Simulation summary

r2SCAN+rVV10 run on H/Ge(110) (H-capped everywhere but the reacting site), loss peak (mostly the Ge-H stretch of GeH bonded to three Ge) in the infrared difference spectrum (after less before, reacting groups only, field normal to the surface, 20 cm-1 line width) of the step AsH3(g) → AsH2* + H* (at two bonded surface atoms (bare Ge and bare Ge)), 1.4 nm² surface cell (remark: not checked against measurements; this method's intensities are noisy on Si and Ge, and weak ones by twofold or more; the product may have lower forms) finished: per-cell reduction in infrared intensity I_IR, from peak height as a single-line equivalent = 11 km/mol
r2SCAN+rVV10 run on β-Si3N4(0001) with NH2 and NH coverages of 6.0 and 6.0 nm⁻², loss peak (mostly the scissor of NH2 bonded to Si) in the infrared difference spectrum (after less before, reacting groups only, field normal to the surface, 20 cm-1 line width) of the step N-H* + Hf(NMe2)4 → N-Hf(NMe2)3* + HNMe2, 1.5 nm² surface cell (remark: not checked against measurements; the product may have lower forms) finished: per-cell reduction in infrared intensity I_IR, from peak height as a single-line equivalent = 120 km/mol
r2SCAN+rVV10 run on (001)-oriented silicon (2×1 surface, bare apart from the active site), loss peak (mostly the Ge-H stretch of GeH bonded to three Si) in the infrared difference spectrum (after less before, reacting groups only, field normal to the surface, 20 cm-1 line width) of the step Cl* + H* → HCl(g) (at the two atoms of one dimer (Si-Cl and Ge-H)), 2.4 nm² surface cell (remark: not checked against measurements; this method's intensities are noisy on Si and Ge, and weak ones by twofold or more; the product may have lower forms) finished: per-cell reduction in infrared intensity I_IR, from peak height as a single-line equivalent = 18 km/mol
r2SCAN+rVV10 run on hydroxyl-terminated monoclinic HfO2(-111) with 2.3 terminal and 2.3 bridged OH per nm², loss peak (mostly the O-H stretch of OH bonded to Hf) in the infrared difference spectrum (after less before, reacting groups only, field normal to the surface, 20 cm-1 line width) of the step O-H* + SiMe2(NMe2)2 → O-SiMe2(NMe2)* + HNMe2, 1.3 nm² surface cell (remark: not checked against measurements; the product may have lower forms) finished: per-cell reduction in infrared intensity I_IR, from peak height as a single-line equivalent = 13 km/mol
r2SCAN+rVV10 run on H-covered 3C-SiC(001)-2×1, loss peak (mostly the Si-H stretch of SiH bonded to two C and Si) in the infrared difference spectrum (after less before, reacting groups only, field normal to the surface, 20 cm-1 line width) of the step CH3(g) + H* → CH4(g) (at a surface Si atom), 1.5 nm² surface cell (remark: not checked against measurements; the product may have lower forms) finished: per-cell reduction in infrared intensity I_IR, from peak height as a single-line equivalent = 25 km/mol
r2SCAN+rVV10 run on alpha-cristobalite SiO2 (101) surface carrying 4.9 × 10¹⁴ single silanols/cm², loss peak (mostly the O-H stretch of OH bonded to Si) in the infrared difference spectrum (after less before, reacting groups only, field normal to the surface, 20 cm-1 line width) of the step O-H* + HfCp(NMe2)3 → O-Hf(C5H5)(NMe2)2* + HNMe2, 1.6 nm² surface cell (remark: not checked against measurements; the product may have lower forms) finished: per-cell reduction in infrared intensity I_IR, from peak height as a single-line equivalent = 7.8 km/mol
r2SCAN+rVV10 run on hydroxylated α-Al2O3(0001) surface with 15.3 bridging OH groups per nm², loss peak (mostly the O-H stretch of OH bonded to two Al) in the infrared difference spectrum (after less before, reacting groups only, field normal to the surface, 20 cm-1 line width) of the step O-H* + Hf(MeCp)2Me(OMe) → O-Hf(MeCp)2(OMe)* + CH4, 1.4 nm² surface cell (remark: not checked against measurements; the product may have lower forms) finished: per-cell reduction in infrared intensity I_IR, from peak height as a single-line equivalent = 25 km/mol
r2SCAN+rVV10 run on pristine Ru(0001), loss peak (mostly the C-H stretch of CH3 bonded to N; the highest in wavenumber of 3 such) in the infrared difference spectrum (after less before, reacting groups only, field normal to the surface, 20 cm-1 line width) of the step NMe2* + H* → HNMe2 (earlier: HNMe2 dissociates at a bond to H), 1.0 nm² surface cell (remark: not checked against measurements; the product may have lower forms) finished: per-cell reduction in infrared intensity I_IR, from peak height as a single-line equivalent = 25 km/mol